Computed values

When amorphous La<sub>0.38</sub>Ti<sub>0.33</sub>Hf<sub>0.29</sub>O<sub>x</sub> is calculated with r²SCAN+rVV10 (remark: a learned potential made the glass), the ρ is 6.44 g cm⁻³. We ran r²SCAN+rVV10 on amorphous indium tin oxide (In<sub>0.95</sub>Sn<sub>0.05</sub>O<sub>1.525</sub>) (remark: a learned potential made the glass) and found that its ρ is 6.890 g cm⁻³, its Young modulus is 114.651 GPa, its mean cation coordination number is 5.667, its bond length averaged over all bonds is 2.157 Å and its per-atom formation energy is -1.775 eV atom⁻¹. When amorphous Te<sub>0.45</sub>As<sub>0.44</sub>Ge<sub>0.11</sub> is calculated with a learned potential, the ρ is 5.160 g cm⁻³, the number density of atoms is 31.589 atoms/nm³ and the MCN is 2.731. We ran r²SCAN+rVV10 on amorphous Ta<sub>0.62</sub>Nb<sub>0.24</sub>La<sub>0.14</sub>O<sub>x</sub> (remark: a learned potential made the glass) and found that its ρ is 6.68 g cm⁻³. When amorphous Bi67W33 oxide is calculated with r²SCAN+rVV10 (remark: a learned potential made the glass), the ρ is 7.525 g cm⁻³, the Young modulus is 39.600 GPa, the mean cation coordination number is 5.505, the bond length averaged over all bonds is 2.188 Å and the per-atom formation energy is -1.771 eV atom⁻¹. We ran r²SCAN+rVV10 on amorphous Ge28Se38S34 (remark: a learned potential made the glass) and found that its ρ is 3.372 g cm⁻³, its Young modulus is 13.429 GPa, its average coordination number Z is 2.557, its bond length averaged over all bonds is 2.299 Å and its per-atom formation energy is -0.197 eV atom⁻¹. We ran DFT-r2SCAN on Zr<sub>0.78</sub>Si<sub>0.22</sub> glass (remark: a learned potential made the glass) and found that its ρ is 6.088 g cm⁻³, its average coordination number Z is 12.073, its bond length averaged over all bonds is 3.113 Å and its per-atom formation energy is -0.345 eV atom⁻¹. We ran r²SCAN+rVV10 on amorphous Si<sub>0.68</sub>Y<sub>0.18</sub>P<sub>0.14</sub>O<sub>x</sub> (remark: a learned potential made the glass) and found that its ρ is 2.832 g cm⁻³, its Young modulus is 72.905 GPa, its mean cation coordination number is 4.396, its bond length averaged over all bonds is 1.783 Å and its per-atom formation energy is -3.027 eV atom⁻¹. When amorphous Al<sub>0.6</sub>Ti<sub>0.2</sub>Sr<sub>0.13</sub>Hf<sub>0.07</sub>O<sub>x</sub> is calculated with r²SCAN+rVV10 (remark: a learned potential made the glass), the ρ is 4.055 g cm⁻³, the Young modulus is 118.538 GPa, the mean cation coordination number is 5.254, the bond length averaged over all bonds is 2.017 Å and the per-atom formation energy is -3.305 eV atom⁻¹. We ran r²SCAN+rVV10 on a-Si₃₈Al₂.₉O₁₆.₅N₄₂.₆ (remark: a learned potential made the glass) and found that its ρ is 2.95 g cm⁻³. We ran r²SCAN+rVV10 on amorphous Ga22S30Se27Te21 (remark: a learned potential made the glass) and found that its ρ is 4.319 g cm⁻³, its Young modulus is 22.933 GPa, its average coordination number Z is 2.673, its bond length averaged over all bonds is 2.419 Å and its per-atom formation energy is -0.307 eV atom⁻¹. We ran r²SCAN+rVV10 on amorphous Si<sub>0.39</sub>Te<sub>0.35</sub>Ge<sub>0.26</sub> (remark: a learned potential made the glass) and found that its ρ is 4.415 g cm⁻³, its Young modulus is 43.123 GPa, its average coordination number Z is 3.297, its bond length averaged over all bonds is 2.496 Å and its per-atom formation energy is 0.109 eV atom⁻¹. When amorphous Al<sub>0.36</sub>Na<sub>0.31</sub>Si<sub>0.17</sub>Zr<sub>0.16</sub>O<sub>x</sub> is calculated with r²SCAN+rVV10 (remark: a learned potential made the glass), the ρ is 3.088 g cm⁻³, the Young modulus is 80.757 GPa, the mean cation coordination number is 4.805, the bond length averaged over all bonds is 2.052 Å and the per-atom formation energy is -3.030 eV atom⁻¹. We ran r²SCAN+rVV10 on amorphous Sn<sub>0.44</sub>In<sub>0.36</sub>W<sub>0.2</sub>O<sub>x</sub> (remark: a learned potential made the glass) and found that its ρ is 6.72 g cm⁻³. We ran DFT-r2SCAN on W<sub>0.54</sub>Ta<sub>0.38</sub>Ir<sub>0.08</sub> glass (remark: a learned potential made the glass) and found that its ρ is 17.798 g cm⁻³, its average coordination number Z is 12.813, its bond length averaged over all bonds is 2.925 Å and its per-atom formation energy is 0.164 eV atom⁻¹. When amorphous S<sub>0.62</sub>Se<sub>0.17</sub>As<sub>0.15</sub>Sb<sub>0.06</sub> is calculated with r²SCAN+rVV10 (remark: a learned potential made the glass), the ρ is 3.133 g cm⁻³, the Young modulus is 13.035 GPa, the average coordination number Z is 2.220, the bond length averaged over all bonds is 2.272 Å and the per-atom formation energy is 0.014 eV atom⁻¹.